First-principles data

compound; symmetry; case; theory; remark; result; experiment
ordered Sn0.5Si0.5O2; Cmmm; +0.8% isotropic strain within the (001) plane; GW (G₀W₀@PBE); -; calculated smallest direct gap 4.039 eV; -
RuCo2Ni2Si10; I4mm; -1.5% isotropic strain within the (001) plane; PW91; -; calculated band-gap energy 0.00 eV; -
W2SSe3; P3m1; +1.5% biaxial strain in the (0001) plane; PBE+D3(BJ); -; strain perpendicular to the (0001) plane -0.543 %; -
Tl2SnCl6; Fm-3m; -1.2% biaxial strain in the (001) plane; r2SCAN; -; "calculated density 4.941 g/cm3; mean NN distance 2.677 Å; shortest Cl–X distance (X in the first shell) 2.438 Å; maximum first-shell bond length around chlorine 2.451 Å; strain perpendicular to the (001) plane 1.271 %"; -
V5SnN6; C2/m; -; LDA; -; D(E) averaged from about 0.4 eV below to about 0.4 eV above E_F 0.696 states/eV per atom; -
ordered Sc0.6In0.4N; R-3m; -; MACE-MPA-0+D3(BJ) (machine-learned potential); -; E_f -1.20 eV per atom; -
indium(II) telluride; P63/mmc; -3.6% isotropic strain within the (0001) plane; PBE+D3(BJ); -; lowest optical phonon frequency at Γ (imaginary shown as negative) 17.69 cm^-1; -
TlCuAl2O4; P-6m2; -; SevenNet-l3i5 (machine-learned potential); -; "elastic stiffness coefficient c44 19.96 GPa; ν_VRH 0.323"; -
cubic barium metatitanate; -; uniaxially strained by +1% along [001]; GW (G₀W₀@PBE); -; calculated band-gap energy 3.07 eV; unstrained BaTiO3 (Pm-3m): band gap 3.41 eV (thermal gap from high-temperature equilibrium conductivity (above 600 C), conductivity minimum vs PO2)
WSeO6; Fm-3m; -; PBE; doubtful: it includes the strain energy of another functional's geometry; E_f -1.03 eV per atom; -
2H delafossite copper aluminum dioxide; -; -; HSE06; -; calculated band-gap energy 3.73 eV; -
spinel V3O4; -; +2.4% isotropic strain within the (001) plane; AM05; -; magnetic moment per atom 0.94 Bohr magnetons per atom; -
ordered InTe0.5S0.5; Fmmm; -; r2SCAN; doubtful: the gap is so narrow that the bands may be inverted; directional harmonic mean hole mass ⟨1/m_h*⟩⁻¹ 0.331 m₀; -
TiHf2NbO8; Pmmm; +2.4% isotropic strain within the (100) plane; PBEsol; -; magnetic moment per atom 0.02 Bohr magnetons per atom; -
cubic sodium tetraselenoantimonate; -; +1.2% isotropic strain within the (001) plane; PBE; without LO-TO splitting; highest phonon wavenumber at q = 0 (without LO–TO splitting) 242 cm^-1; -
MgSiSb2; I-42d; -; PBEsol; doubtful; "mean clamped-ion dielectric constant 13.39; polarization-averaged long-wavelength refractive index 3.659"; -
Ba2CaTi3O9; P-3m1; -; rigid-ion Morse (force field); -; lowest optical phonon frequency at Γ (imaginary shown as negative) 86.80 cm^-1; -
NbVN2; P-6m2; -; vdW-DF-cx; -; D(E) averaged from about 0.4 eV below to about 0.4 eV above E_F 0.325 states/eV per atom; -
TaNb5P6; Cm; -; LDA; -; E_f -1.10 eV per atom; -
Sr2HfFeO6; Fm-3m; FM spin arrangement; revPBE; -; E_f -2.44 eV per atom; -
Rb2LuAgI6; Fm-3m; -; r2SCAN; -; calculated smallest direct gap 2.881 eV; -
copper monoxide; P4/nmm; -; r2SCAN+rVV10; -; "D(E) averaged from about 0.2 eV below to about 0.2 eV above E_F 0.483 states/eV per atom; average electron speed at the Fermi level 4.957 10⁵ m/s"; -
PbNiBO4; Ccc2; -; PBE+U; -; E_f -1.74 eV per atom; -
CaF2; Pnma; -2% uniaxial strain along [010]; PBEsol; -; effective mass of electrons 0.55 m₀; -
HfTi4V2N7; R3m; -; PBE; -; "calculated density 7.002 g/cm3; mean NN distance 2.114 Å; length of lattice vector a 3.015 Å; lattice parameter c 51.50 Å; average Hf-site bond length (6 nearest neighbors) 2.217 Å"; -
AuVO2; R-3m; uniaxially strained by +0.75% along [0001]; PBE+D3(BJ); -; magnetic moment per atom 0.25 Bohr magnetons per atom; -
WTiO4; Cmmm; +1.5% shear strain between [010] and [100]; PBEsol; -; "mean NN distance 1.969 Å; shortest W–X distance (X in the first shell) 1.953 Å; maximum first-shell bond length around tungsten 2.014 Å"; -
GeSnS2Se2; -; isolated sheet; PBEsol; -; IP 5.78 eV; -
Pb3SnTi2O9; P4mm; -0.5% isotropic strain within the (001) plane; PBE; -; calculated band-gap energy 1.56 eV; -
ordered FeSn0.5Si0.5; P-6m2; external pressure of 6 GPa; PBE; -; V/N 14.6 Å³/atom; -
wurtzite AlN; P63mc; -; GW (G₀W₀@PBE); -; calculated band-gap energy 6.11 eV; band gap 6.1 eV (direct)
rock salt cobalt monohydride; -; -; PBEsol; -; θ_D from the mean sound velocity 722.9 K; -